{"formula": "In-Ga-Zn oxide (amorphous, 1:2:1 metal atomic ratio)", "case": "Ga atom (neighbours O at 1.80, 1.82 and 1.86 Å; nearest metal Ga at 2.83 Å; 1.83 Å from the defect) at an O vacancy (charge +1; the missing O was bonded to 3 Ga; nearest metals Ga at 1.8 Å, Ga at 1.8 Å, Ga at 2.4 Å, Ga at 3.3 Å and Zn at 3.4 Å)", "xc": "DFT-r2SCAN", "remark": "a learned potential made the glass; this form is never the stable one in HSE06", "N_s↑ − N_s↓ in the atom's PAW sphere [electrons]": 0.027, "p-projected spin density integrated over the atomic PAW sphere [electrons]": 0.056, "d contribution to the atomic spin moment inside the PAW sphere [electrons]": 0.017}
{"formula": "the reaction CC(O)CHC(C)O* → CC(O)CHCO* + C* on Mo(111)", "xc": "optB88-vdW//rev-vdW-DF2", "remark": "not checked against measurements", "reaction energy with each species adsorbed separately [eV]": -0.19}
{"formula": "diamond cubic Si", "sg": "Fd-3m", "case": "interstitial Ru, charge +1, spin 1/2, about D2d symmetry, nucleus: Si with 4 Si at 2.35 to 2.37 Å, 4.51 Å from the atom with the most spin, mean of 8 alike", "xc": "PBEsol on HSE06 geometries", "Voronoi spin population of the atom [electrons]": 0.004}
{"formula": "HfO2 in the tetragonal P42/nmc phase with 6.25% indium and 6.25% tantalum substitution on the cation sublattice", "case": "stress-free, one quasi-random Hf28In2Ta2O64 cell", "xc": "DFT-HSE06", "remark": "the same calculation in r2SCAN+rVV10 missed its lab check; the tetragonal cell is distorted, and is tetragonal only on average", "mean strain-clamped static permittivity, electronic plus ionic": 50.5, "smallest principal component of the clamped static dielectric tensor": 17.3, "intermediate principal component of the static permittivity tensor (clamped)": 38.1, "largest principal static dielectric constant at fixed strain": 96.2}
{"formula": "Co", "sg": "P63/mmc", "case": "brittle cleavage along a (0001) sheet of Te solutes occupying Co lattice sites, 4.78 Te per nm² or 1 per 4 primitive cells of the plane, neutral cell, cut between atomic planes 1.98 Å apart", "xc": "DFT-PBEsol", "maximum local magnetic moment at a rigid opening of 2.2 Å [Bohr magnetons]": 1.78, "largest magnetic moment on any atom after complete rigid separation [Bohr magnetons]": 1.78}
{"formula": "the reaction SiN* → N* + Si* on Al-terminated θ-CuAl2(001)", "xc": "r2SCAN+rVV10//rev-vdW-DF2", "remark": "not checked against measurements", "reaction energy with each species adsorbed separately [eV]": -0.91}
{"formula": "adsorbate-free Cu (111) facet", "case": "reacted COS (split into CO (on Cu) and S (on Cu)), coverage 1.14 per nm²", "xc": "r2SCAN on r2SCAN+rVV10 geometries", "remark": "other products may be lower", "adsorbate-modified work function [eV]": 5.26}
{"formula": "the reaction SiBr2Cl2* → SiBr2Cl* + Cl* on Si-terminated NbSi2(10-12)", "xc": "harmonic transition-state theory on rev-vdW-DF2", "remark": "this method missed its lab check on barriers; a lower path, on which other bonds change too, may exist", "log10(k_f/s⁻¹) at 200 °C": 8.6, "log10(k_f/s⁻¹) at 300 °C": 9.3, "log10(k_f/s⁻¹) at 400 °C": 9.7, "log10 k_b (s⁻¹ per site, unit coverages) at 300 °C": -2.8, "log10 of the reactive sticking coefficient at 300 °C": -4.0}
{"formula": "monoclinic Ga2O3", "case": "nitrogen-nitrogen pair (N_{O}–N_{O}), charge -1, spin 1/2, on the O site with 3 Ga at a mean 1.87 Å and the O site with 3 Ga at a mean 1.87 Å, about C2h symmetry, nucleus: O with 4 Ga at 1.88 to 2.15 Å, 2.88 Å from the atom with the most spin, mean of 4 alike", "xc": "DFT-HSE06", "remark": "this charge is never the stable one", "smallest-magnitude principal value of the ¹⁷O hyperfine tensor [MHz]": 4.19, "¹⁷O A-tensor eigenvalue of intermediate magnitude [MHz]": 4.58, "oxygen-17 hyperfine interaction tensor eigenvalue farthest from zero [MHz]": 4.92, "core spin-polarisation contribution to A_iso(¹⁷O) [MHz]": -0.25}
{"formula": "In-Ga-Zn oxide (amorphous, 1:3:6 metal atomic ratio)", "case": "O atom (of a hydroxyl; neighbours Ga at 1.89 Å (which has 4 O), Zn at 2.06 Å (4 O); H at 0.965 Å; 0.97 Å from the defect) at interstitial H (charge +1; as a hydroxyl; nearest metals Ga at 2.4 Å, Zn at 2.6 Å, Zn at 2.7 Å, Zn at 2.8 Å and Ga at 3.2 Å)", "xc": "HSE06 on r2SCAN geometries", "remark": "such values missed their lab check; a learned potential made the glass", "¹⁷O quadrupolar coupling constant C_Q [MHz]": -7.13, "electric-field-gradient (EFG) asymmetry η": 0.81}
{"formula": "one Au atom on free-standing pristine graphene, at 2% biaxial tension", "xc": "RPBE on r2SCAN+rVV10 geometries", "remark": "the same calculation in r2SCAN+rVV10 missed its lab check", "binding energy at the most stable site, relative to the free atom (positive = bound) [eV]": -0.19, "energy at the penetration transition state, referenced to the free atom [eV]": 10.41}
{"formula": "a-SiO2 (normal density, bond-switching model)", "case": "one He atom, at one cell's lowest site, centred 2.93 Å from the nearest atom of the undisturbed glass, closest contact He to O 2.94 Å", "xc": "rev-vdW-DF2 on r2SCAN+rVV10 geometries", "remark": "not checked against measurements; the glass is a bond-switching model", "insertion energy (from the gas phase, negative when bound) [eV]": -0.05}